Calculated properties

Crystal & Symmetry & System & Method & Result \\
\hline
Sr3CaO4 & Pm-3m, No. 221 & +1% strain along the [001] axis, no transverse cell relaxation & RS-DDH & computed minimum direct band gap 5.619 eV \\
Zr3PtAl3Si2 & P-62m, No. 189 & - & optB86b-vdW & density of states within about 0.2 eV of the Fermi energy 0.831 states/eV per atom \\